Calculations on the (101) face of Mg-Pd-Ag compound MgPd5Ag4 [P4/mmm, No. 123] (6.2 Å thick film) with HISS yield a theoretical band gap of 0.00 eV. With hybrid DFT (HSE06), we obtain for palladium replacing aluminum (PdAl) (site 2 of 3) in Al4CO4 [Cmc2_1, No. 36] (substitution level 1/24) an a of 5.759 Å, a lattice parameter b of 8.589 Å, a c lattice constant of 9.182 Å, a mean dopant-site bond length (CN = 4) of 2.061 Å and a lattice volume change on a per-atom basis of 1.826 %. With DFT-PBEsol, we obtain for the Sc-Hf-Cu compound ScHfCu [I4mm, No. 107] an elastic constant C13 of 80.23 GPa, an elastic constant C33 of 134.6 GPa, an elastic constant C44 of 52.44 GPa, a Poisson's ratio (Voigt–Reuss–Hill average) of 0.308, a longitudinal wave velocity of the polycrystalline aggregate of 4.205 km s⁻¹ and an isotropic aggregate V_S of 2.216 km s⁻¹. With DFT (r2SCAN), we obtain for silicon replacing gallium (SiGa) (site 3 of 4) in ordered In0.5Ga0.5P0.375As0.625 [P3m1, No. 156] (substitution level 1/12) (remark: doubtful) a substitution energy of 1.55 eV. With DFT-PBEsol, we obtain for arsenic replacing sulfur (AsS) (site 2 of 2) in Cd3Zn3S2Se4 [Cm, No. 8] (substitution level 1/6) a theoretical maximum bandgap in the neighbourhood of the Fermi energy of 0.717 eV and a theoretical HOMO-LUMO energy gap ΔE_HL of 0.000 eV. With DFT (r2SCAN), we obtain for a neutral Mo-on-Ni antisite in MoFeRhNi [I-4m2] (36-atom cell) an electronic DOS in a window of about ±0.4 eV centered on the Fermi energy of 0.711 states/eV per atom, a spin polarisation of the electronic states near the Fermi level of -14.22 %, a net μ_spin per cell of 23.29 μ_B and a maximum local spin moment of 2.876 μ_B. Calculations on Ca2Sc2Sb2P [I4/mmm] with SG4 yield an electronic DOS in a window of about ±0.2 eV centered on the Fermi energy of 0.701 states/eV per atom. Calculations on a neutral potassium-on-gold antisite (KAu) in rubidium potassium gold phosphide RbKAuP [Amm2, No. 38] (32-site supercell) with PBE0 yield a theoretical maximum bandgap in the neighbourhood of the Fermi energy of 1.978 eV and a theoretical HOMO-LUMO energy gap ΔE_HL of 1.978 eV.